DFT results

According to r2SCAN+U, HfGeVO6 (space group P2/c, #13) has a mass density of 7.35 g/cc and an energy relative to competing phases of 33 meV atom⁻¹.
At the DFT-r2SCAN level, InAuO2 (space group P63/mmc, #194) shows a mass density of 9.67 g/cc, an energy relative to competing phases of 22 meV atom⁻¹ and a cohesive energy (E_coh) of 4.02 eV/atom.
At the DFT-r2SCAN level, Pr2Tc (space group Pnma) (no spin) shows a mass density of 7.87 g/cc and a density of states at the Fermi level of 0.701 per eV per atom.
At the DFT-r2SCAN level, Ru2ThB2 (space group Fddd, #70) shows a mass density of 10.18 g/cc, an energy relative to competing phases of -53 meV atom⁻¹, a cohesive energy (E_coh) of 6.81 eV/atom and a density of states at the Fermi level of 0.28 per eV per atom.
At the DFT-r2SCAN level, CoFe7 (space group Im-3m, #229) shows a mass density of 8.08 g/cc, an energy relative to competing phases of 7 meV atom⁻¹, a cohesive energy (E_coh) of 4.73 eV/atom and a density of states at the Fermi level of 0.75 per eV per atom.
According to DFT-r2SCAN, Ga2Mg (space group Pbam, #55) has a mass density of 4.91 g/cc, an energy relative to competing phases of 7 meV atom⁻¹, a cohesive energy (E_coh) of 2.61 eV/atom and a density of states at the Fermi level of 0.26 per eV per atom.
According to r2SCAN+U, TiMnSr2O5 (space group Ima2, #46) has a mass density of 4.82 g/cc and an energy relative to competing phases of 42 meV atom⁻¹.
According to DFT-r2SCAN, Ir3Ca2O8 (space group R-3m, #166) has a mass density of 7.69 g/cc, an energy relative to competing phases of 56 meV atom⁻¹, a cohesive energy (E_coh) of 5.34 eV/atom and a density of states at the Fermi level of 0.23 per eV per atom.
At the DFT-r2SCAN level, BaAg3Cd2 (space group P6/mmm) shows a mass density of 7.86 g/cc, an energy relative to competing phases of 3 meV atom⁻¹ and a density of states at the Fermi level of 0.39 per eV per atom.
According to DFT-r2SCAN, NbO(AsO4) (space group P4/nmm) has a mass density of 4.51 g/cc, an energy relative to competing phases of 6 meV atom⁻¹ and a cohesive energy (E_coh) of 5.46 eV/atom.
According to DFT-r2SCAN, ZnMgSiTe4 (space group I-4, #82) has a mass density of 4.75 g/cc, an energy relative to competing phases of 32 meV atom⁻¹ and a cohesive energy (E_coh) of 2.89 eV/atom.
At the DFT-r2SCAN level, Hg3Te2Se (space group Imm2, #44) shows a mass density of 7.75 g/cc, an energy relative to competing phases of 8 meV atom⁻¹, a cohesive energy (E_coh) of 1.62 eV/atom and a density of states at the Fermi level of 0.01 per eV per atom.
At the DFT-r2SCAN level, MoTiMgSe4 (space group Cm, #8) shows a mass density of 5.71 g/cc, an energy relative to competing phases of 98 meV atom⁻¹, a cohesive energy (E_coh) of 4.21 eV/atom and a density of states at the Fermi level of 0.37 per eV per atom.
At the DFT (LDA) level, NiTaAs (space group Pnma, #62) shows a mass density of 12.90 g/cc, an energy relative to competing phases of 12 meV atom⁻¹ and a density of states at the Fermi level of 0.13 per eV per atom.
At the r2SCAN+rVV10 level, Cd2Mg2TeSe3 (space group P-4m2, #115) shows a mass density of 4.63 g/cc, an energy relative to competing phases of 27 meV atom⁻¹ and a cohesive energy (E_coh) of 3.13 eV/atom.
According to r2SCAN+rVV10, cubic BP has a mass density of 2.99 g/cc, an energy relative to competing phases of -303 meV atom⁻¹ and a cohesive energy (E_coh) of 5.41 eV/atom. As measured, it has a density of 2.97 g/cm³ (sphalerite, theoretical (X-ray) density) and a cohesive energy of 229 kcal/mol (four-coordinate structure).
According to DFT-r2SCAN, LaMoN3 (space group C2/c) has a mass density of 5.63 g/cc, an energy relative to competing phases of -10 meV atom⁻¹ and a cohesive energy (E_coh) of 5.89 eV/atom.
At the DFT-r2SCAN level, TiO5S (space group C2/c, #15) shows a mass density of 3.16 g/cc, an energy relative to competing phases of -37 meV atom⁻¹ and a cohesive energy (E_coh) of 5.34 eV/atom. Measurements on TiO5S (orthorhombic, Pmn21) find a density of 2.96 g/cm³.
At the DFT-r2SCAN level, SnIrZr (space group P-62m, #189) shows a mass density of 11.54 g/cc, an energy relative to competing phases of 18 meV atom⁻¹, a cohesive energy (E_coh) of 6.14 eV/atom and a density of states at the Fermi level of 0.15 per eV per atom.
At the DFT-r2SCAN level, PbHo2C (space group P63/mmc, #194) shows a mass density of 10.18 g/cc, an energy relative to competing phases of -21 meV atom⁻¹ and a density of states at the Fermi level of 0.42 per eV per atom.
At the DFT-r2SCAN level, CaZnC2O6 (space group R-3, #148) shows a mass density of 3.50 g/cc, an energy relative to competing phases of 0 meV atom⁻¹ and a cohesive energy (E_coh) of 5.56 eV/atom. In the lab, it shows a density of 3.45 g/cm³ (minrecordite, given as specific gravity).
At the r2SCAN+U level, Gd3Cu4P4O2 (space group I4/mmm) shows a mass density of 7.27 g/cc, an energy relative to competing phases of -14 meV atom⁻¹ and a density of states at the Fermi level of 0.20 per eV per atom.
According to r2SCAN+rVV10, Ag2S3 (space group Fdd2, #43) has a mass density of 4.64 g/cc, an energy relative to competing phases of 113 meV atom⁻¹ and a cohesive energy (E_coh) of 3.10 eV/atom.
At the DFT-r2SCAN level, UNiIr2 (space group P4/mmm) shows a mass density of 18.13 g/cc, an energy relative to competing phases of 6 meV atom⁻¹, a cohesive energy (E_coh) of 6.63 eV/atom and a density of states at the Fermi level of 1.17 per eV per atom.
According to DFT-r2SCAN, Ag2TeO3 (space group P21/c, #14) has a mass density of 7.09 g/cc, an energy relative to competing phases of 32 meV atom⁻¹ and a cohesive energy (E_coh) of 3.39 eV/atom.
According to DFT-r2SCAN, Pt3Pa (space group P63/mmc, #194) has a mass density of 18.84 g/cc, an energy relative to competing phases of -77 meV atom⁻¹, a cohesive energy (E_coh) of 6.95 eV/atom and a density of states at the Fermi level of 0.43 per eV per atom.
According to r2SCAN+rVV10, CdGe2O5 (space group P-1, #2) has a mass density of 6.32 g/cc, an energy relative to competing phases of 9 meV atom⁻¹ and a cohesive energy (E_coh) of 4.73 eV/atom.
According to DFT-r2SCAN, InCuGeS4 (space group I-4, #82) has a mass density of 4.02 g/cc, an energy relative to competing phases of -5 meV atom⁻¹ and a cohesive energy (E_coh) of 3.69 eV/atom. Experimentally, InCuGeS4 (tetragonal) has a density of 4.09 g/cm³ (calculated from lattice parameters, X-ray).
At the DFT-r2SCAN level, Al2Ti5CN2 (space group R3m, #160) shows a mass density of 4.40 g/cc, an energy relative to competing phases of 3 meV atom⁻¹, a cohesive energy (E_coh) of 6.02 eV/atom and a density of states at the Fermi level of 0.46 per eV per atom.
At the r2SCAN+rVV10 level, HfSe (space group P-6m2, #187) shows a mass density of 11.18 g/cc, an energy relative to competing phases of -70 meV atom⁻¹, a cohesive energy (E_coh) of 6.07 eV/atom and a density of states at the Fermi level of 0.06 per eV per atom.
According to DFT-r2SCAN, Pt3YGe (space group P4mm, #99) has a mass density of 13.30 g/cc, an energy relative to competing phases of -1 meV atom⁻¹, a cohesive energy (E_coh) of 5.99 eV/atom and a density of states at the Fermi level of 0.40 per eV per atom.
At the DFT-r2SCAN level, SnCaTeO6 (space group P312, #149) shows a mass density of 5.25 g/cc, an energy relative to competing phases of -16 meV atom⁻¹ and a cohesive energy (E_coh) of 4.69 eV/atom.